At the HSE06 level, a neutral W vacancy in W2Mo13 (P-1) (30-atom cell) shows a DOS within ~0.4 eV of E$_F$ of 0.484 states/eV per atom. According to vdW-DF, Nb2CoIr (Pmn21) has a DOS within ~0.4 eV of E$_F$ of 0.801 states/eV per atom. According to r2SCAN+rVV10, Sr$_2$CuO$_3$ (Immm, no. 71) has a DOS within ~0.4 eV of E$_F$ of 0.125 states/eV per atom. According to PBEsol, a neutral native N interstitial (N$_\text{i}$) in Zr$_7$C$_3$N$_4$ (C2/m, no. 12) (42-atom supercell) has a DOS within ~0.4 eV of E$_F$ of 0.260 states/eV per atom.